formula; system; method; remark; segregation energy of the defect from the CoSi lattice interior (negative = trapped at the boundary) [eV]
diffusion of the interstitial N along the coincidence interface of B20 CoSi(001) with Ti-terminated TiN(111); matched at 6:15 surface cells, rotated by 0°, TiN strained by 1.5% and -2.4%; r2SCAN; "this method missed its lab check; an idealized interface; the host has moments that may be an artifact; not relaxed in its magnetic state; r2SCAN probably overstates its magnetism; the interface was relaxed in a higher electronic state"; -3.67